Computed values

compound, space group, theory, remark, result
Ag2CdSnS4, Pc, r²SCAN and r²SCAN+rVV10, signs depend on the cell's orientation, electro-optic coefficient r11 -4.39 pm/V; electro-optic coefficient r21 2.29 pm/V; electro-optic coefficient r62 1.91 pm/V; electro-optic coefficient r31 1.89 pm/V; electro-optic coefficient r53 1.50 pm/V; electro-optic coefficient r23 1.07 pm/V
zinc blödite (Na₂Zn(SO₄)₂·4H₂O), -, r²SCAN, -, phonon cutoff frequency 3540 cm⁻¹; highest long-wavelength LO phonon frequency ω_LO 3540 cm⁻¹; phonon band centre 847 cm⁻¹; Debye temperature Θ_D based on the mean phonon frequency ⟨ω⟩ 1624 K; largest gap in the vibrational density of states (VDOS) 1614 cm⁻¹; zero-point energy 157.5 meV atom⁻¹